Calculated properties

With ωB97X-D3(BJ), we obtain for the transition state of the gas-phase oxidative addition NbHCp2 + NH3 → NbH2(NH2)Cp2 (reaction path with spin multiplicity 3) a length of the N-H bond being cleaved of 1.65 Å, a MBO of the breaking N–H bond of 0.28, a r(Nb–N) for the bond being formed of 2.16 Å, a MBO of the forming Nb–N bond of 0.55, a r(Nb–H) for the bond being formed of 1.82 Å and a MBO of the forming Nb–H bond of 0.64.